Crystal  Symmetry  System  Theory  Remark  Result
amorphous Si₃N₄ surface with 4.3 NH₂ nm⁻² and 4.3 NH nm⁻²  -  reaction N-H* + Ru(dmpd)2 → N-Ru(dmpd)* + Hdmpd (Ru(dmpd)2 = bis(2,4-dimethylpentadienyl)ruthenium), A = 1.16 nm² per cell  r2SCAN+rVV10  this method missed its lab check on barriers; its edge-sharing tetrahedra may be unusually reactive; one patch of a glass that a learned potential made; the slab has a lower form  surface reaction barrier starting from the adsorbed state 1.18 eV; saddle-point energy relative to the isolated reactants 0.29 eV
atomic S adsorbed on hydroxylated anatase TiO2(001), with 4.7 terminal OH per nm²  -  adsorbate loading of 0.78 per nm²  r2SCAN+rVV10  the real surface's reconstruction is left out  min. d(S–Ti), adsorbate S to surface Ti 2.32 Å; min. d(S–O), adsorbate S to surface O 1.70 Å
the aqueous cleavage of the Si-N bond of Si(NH2)2(OH)-NHSiH3 (a cluster model of silicon nitride) by acetic acid  -  3 further explicit waters, etchant at 1 mol/L, associative path  r2SCAN-D4/SMD//B3LYP-D4  this method missed its lab check  Gibbs energy of the seventh transition state relative to the separated reactants (Si-N breaks, 25 °C) 8.5 kJ/mol; Gibbs free energy change from the separated reactants to the product complex at 25 °C -56.0 kJ/mol
amorphous SiO2 with 4.1 OH per nm²  -  WCl5 adsorbed on a full inhibitor layer of bis(dimethylamino)dimethylsilane (bound by SiMe2(NMe2)2 + H* → SiC4H12N* + C2H7N; 2.1 per nm²), 1.45 nm² cell  HSE06-D3(BJ)//r2SCAN+rVV10  not checked against measurements; one patch of a glass that a learned potential made; the slab has a lower form  energy of molecular adsorption, with negative values meaning bound -1.10 eV
Mo(110) (clean surface)  -  reaction MoO2Cl2 → MoO2Cl* + Cl* at a full inhibitor layer of ethanethiol (bound by EtSH → C2H5S* + ½ H2; 5.9 per nm²), less one molecule per cell,, A = 1.54 nm² per cell  rev-vdW-DF2//r2SCAN+rVV10  not checked against measurements; from a constrained structure, not a true saddle; the top may be a constrained point on the way into the layer  saddle-point energy relative to the isolated reactants -0.82 eV
H-covered Si(100)-p(2×1) with all dimers doubly occupied (one H per dimer Si)  -  Mg atom (in C5H5Mg; bonded to 5 C, and to Si of the surface) of the adsorbed product of the step Si-H* + MgCp2 → Si-Mg(C5H5)* + CpH, coverage = 0.85/nm2  HSE06 ΔSCF on r2SCAN+rVV10 geometries  not checked against measurements; the product may have lower forms  core-level Mg 2p3/2 binding-energy shift (relative to Mg bonded to 10 C in gaseous MgCp2) -1.25 eV
bare CoSi2(111), ending in a Si-Co-Si trilayer  -  C atom (bonded to 3 H and O) of intact adsorbed MeOH, coverage 0.91 per nm²  r2SCAN ΔSCF on r2SCAN+rVV10 geometries  its lab check passed, but had no case like this  Fermi-referenced C 1s XPS binding energy calibrated to a single measured peak 286.76 eV
monoclinic HfO2  P21/c  Sn on Hf's site next to interstitial O, charge 0, at a 3-fold site of O, C1 symmetry  r2SCAN meta-GGA  -  d(O–O) at the defect 1.483 Å; net integrated spin magnetization 0 μ_B
ε-TaN(101̄1) surface reaction NH₃(ad) + O(ad) → NH₂(ad) + OH(ad) (N termination)  -  -  optB88-vdW//rev-vdW-DF2  the same calculation in rev-vdW-DF2 missed its lab check  Ea relative to separately adsorbed reactants 0.90 eV
gaseous Ti(NH2)3⁻  -  singlet, anion of: triamidotitanium  ωB97X-D3(BJ)  a ground state's spin is unsure; more diffuse functions might bind the anion more; the ion is at best metastable  Hirshfeld partial charge on titanium 0.04 e; q_min (Hirshfeld, one amido ligand) -0.36 e; maximum amido ligand charge (Hirshfeld) -0.33 e
amorphous In-Ga-Zn oxide (In:Ga:Zn = 1:2:1)  -  99 O atoms, defect-free, quenched sample 3  r2SCAN meta-GGA  not checked against measurements; a learned potential made the glass  average initial-state O 1s XPS chemical shift from the overall mean binding energy for the 6 atoms coordinated to 1 In, 1 Ga and 2 Zn -0.09 eV
a Si dangling bond (backed by three O) with As in place of the Si near the interface of SiO2 on Si(001)  -  3.1 Å into the amorphous SiO2 from interface 1  HSE06 hybrid DFT  one site in one model  total spin magnetisation in charge state 0 0.00 μ_B; distance from the As atom to its nearest bonded neighbor, O, in the 0 charge state 1.754 Å; atomic charge of As in the intrinsic atomic orbital basis, charge state 0 1.36 e
AlN(101̄0) with all Al on-top sites singly occupied by NH₂ and all N on-top sites by H  -  band of the Al-N stretch of NH2 bonded to Al (mixed with the motion of the slab's own bonds; one mode per cell) at the reacting site after the step N-H* + Hf(NMe2)4 → N-Hf(NMe2)3* + HNMe2, in-plane cell area of 0.9 nm²  r2SCAN+rVV10  noisy force constants; the product may have lower forms  Cartesian interatomic force constant along the bond 15.5 eV/Å²; band composition (share of the assigned motion) 72 %
a free-standing (001) film of 6 cation layers cut from polar orthorhombic (Pca21) ZrO2  -  polar axis c, at -1.5% biaxial strain, bare, faces named by its polarization as cut  one-shot HSE06 on r2SCAN+rVV10 orbitals and geometries  not checked against measurements; the film left that phase as it relaxed, and what it became depends on the search  surface excess energy per unit area, averaged over both sides and referenced to the equally strained crystal 1.408 J m-2; ΔE vs. unstrained bulk m-phase (P21/c) 460.0 meV per cation
amorphous InGaZnO4 of low density (5.53 g/cm³)  -  Zn atom (bonded to 4 O; 3.26 Å from the defect) at an O vacancy holding two H (charge +2; as one H on metal and a hydroxyl; the missing O was bonded to 3 In and 1 Ga; nearest metals Ga at 1.9 Å, In at 2.3 Å, In at 2.4 Å, In at 2.6 Å and In at 3.5 Å)  r2SCAN meta-GGA  not checked against measurements; a learned potential made the glass; includes a lasting rearrangement of the glass; without the cell's charged background, about 0.2 eV higher per unit of positive charge; with the core hole its sign may differ  initial-state ΔBE(Zn 1s) vs. the Zn mean in the defect-free film 0.16 eV; Zn 1s binding energy shift without final-state effects, relative to the same atom in the absence of the defect 0.21 eV
gas-phase dissociation Et2S2⁻ → CH3CHSSCH2CH3 + H⁻  -  parent molecule: diethyl disulfide  ωB97M-V//ωB97X-D3(BJ)  not checked against measurements  dissociation energy at 0 K 3.37 eV